First-principles data

BiPS4 (space group Ibca), interstitial H, in the growth that favours it most by r²SCAN+rVV10 with HSE06 band edges -> formation energy with the Fermi level at midgap 0.50 eV
SrCaNF (space group R3m, rhombohedral), Ca antisite on the Sr site, growth conditions giving the lowest defect formation energy by r²SCAN with HSE06 band edges -> formation energy with the Fermi level at midgap 0.00 eV
BaMg2P2 (space group P-3m1), S on P's site, in the growth that favours it most by r²SCAN+rVV10 with HSE06 band edges -> formation energy with the Fermi level at midgap -0.20 eV
CaSc$_{2}$S$_{4}$ (space group Pnma, orthorhombic), substitutional Tb impurity at the Ca site, growth conditions giving the lowest defect formation energy by r²SCAN with HSE06 band edges -> formation energy with the Fermi level at midgap -0.72 eV